Computed values

| Crystal | Case | Theory | Remark | Result |
|---|---|---|---|---|
| the reaction MoBr4* → MoBr3* + Br* on Mo(110) precovered with 7.1 CH3 per nm² | 1.12 nm² cell | harmonic transition-state theory on rev-vdW-DF2 | this method missed its lab check on clean surfaces' barriers; may be too fast, as any rise to the separated fragments isn't counted | log10 kf(200 °C) in s⁻¹ 8.9; log10 kf(300 °C) in s⁻¹ 9.6; log10 kf(400 °C) in s⁻¹ 10.1; common logarithm of the reaction probability per surface collision from the gas phase at 300 °C, layer blocking not included 0.0 |
| surface reaction HCOOH(ads) → HCO(ads) + OH(ads) on CO-covered Ir(111) (3.9 CO per nm²) | 1.03 nm² surface supercell | harmonic transition-state theory on RPBE//rev-vdW-DF2 | the reactant is unbound in this method, so this means little | log10 kf(200 °C) in s⁻¹ 3.9; log10 kf(300 °C) in s⁻¹ 5.3; log10 kf(400 °C) in s⁻¹ 6.3 |
| CH2CHCC* dissociation to CHCHCC* + H* at the (100) surface of rhodium | - | harmonic transition-state theory on r2SCAN+rVV10//rev-vdW-DF2 | the same calculation in rev-vdW-DF2 missed its lab check on barriers | log10 kf(200 °C) in s⁻¹ 10.1; log10 kf(300 °C) in s⁻¹ 10.6; log10 kf(400 °C) in s⁻¹ 11.0; log10 of the site-normalized backward rate constant in s⁻¹ at unit coverages, 300 °C 8.3 |
| reaction N2H4* → 2 NH2* on Ru(10-15) precovered with 1.2 dmpd per nm² | 1.69 nm² cell, dmpd: 2,4-dimethylpentadienyl | harmonic transition-state theory on optB88-vdW//rev-vdW-DF2 | the same calculation in rev-vdW-DF2 missed its lab check on clean surfaces' barriers | log10 kf(200 °C) in s⁻¹ 10.7; log10 kf(300 °C) in s⁻¹ 11.3; log10 kf(400 °C) in s⁻¹ 11.7; log10 of the site-normalized backward rate constant in s⁻¹ at unit coverages, 300 °C -11.4 |
| reaction Al(CH3CH(CH2)CH3)2(iPr-amd)* → Al(CH3CH(CH2)CH3)2* + iPr-amd* on Al/Cu-terminated θ-CuAl2(101) | iPr-amd: N,N'-diisopropylacetamidinate | harmonic transition-state theory on r2SCAN+rVV10//rev-vdW-DF2 | the same calculation in rev-vdW-DF2 missed its lab check on barriers; the surface itself rearranges | log10 kf(200 °C) in s⁻¹ 8.2; log10 kf(300 °C) in s⁻¹ 9.1; log10 kf(400 °C) in s⁻¹ 9.7; log10 of the site-normalized backward rate constant in s⁻¹ at unit coverages, 300 °C 4.0; reactive sticking coefficient at 300 °C (log10) -0.9 |
| reaction RuF5* + H* → RuF4* + HF* on Al-terminated RuAl(100) precovered with 14.9 H per nm² | 1.07 nm² surface supercell | harmonic transition-state theory on optB88-vdW//rev-vdW-DF2 | the same calculation in rev-vdW-DF2 missed its lab check on clean surfaces' barriers; the layer rearranges into a higher form than its reference, and a lower one may exist; only an estimate, as no saddle converged; may be too fast, as any rise to the separated fragments isn't counted | log10 of the forward reaction rate per site in s⁻¹ at unit coverages and 200 °C -14.9; log10 of the forward reaction rate per site in s⁻¹ at unit coverages and 300 °C -9.9; log10 of the forward reaction rate per site in s⁻¹ at unit coverages and 400 °C -6.4 |
| reaction Ti(N(CH3)2)2Cl2* + SiI3* → Ti(N(CH3)2)2Cl* + SiClI3* on Si-terminated C49-TiSi2(021) (axes a < c < b) | - | harmonic transition-state theory on r2SCAN+rVV10//rev-vdW-DF2 | the same calculation in rev-vdW-DF2 missed its lab check on barriers; the surface itself rearranges; an adsorbate has partly split; further bonds break past the saddle | log10 of the forward reaction rate per site in s⁻¹ at unit coverages and 200 °C 0.1; log10 of the forward reaction rate per site in s⁻¹ at unit coverages and 300 °C 2.5; log10 of the forward reaction rate per site in s⁻¹ at unit coverages and 400 °C 4.2 |
| the reaction cyclo[CCHCHCHCH]* → cyclo[CCCHCHCH]* + H* on Al-terminated Ni2Al3(10-11) | - | harmonic transition-state theory on r2SCAN+rVV10//rev-vdW-DF2 | the same calculation in rev-vdW-DF2 missed its lab check on barriers; the barrier may be far too high, as the path may not begin at the reactant's lowest pose | log10 kf(200 °C) in s⁻¹ 0.6; log10 kf(300 °C) in s⁻¹ 2.8; log10 kf(400 °C) in s⁻¹ 4.4; log10 of the site-normalized backward rate constant in s⁻¹ at unit coverages, 300 °C -2.8 |